compound  case  functional  remark  mean length of the stretching bonds [Å]
alpha-cristobalite SiO2 (101) surface carrying 4.9 × 10¹⁴ single silanols/cm²  band of the O-H stretch of OH bonded to Si (one mode per cell) at the reacting site after the step O-SiMe3* + AlCl3 → O-AlCl2* + SiMe3Cl (earlier: SiMe3(NMe2) binds at O-H and loses NMe2 as HNMe2), A_cell = 1.6 nm²  GGA-PBEsol  the product may have lower forms  0.975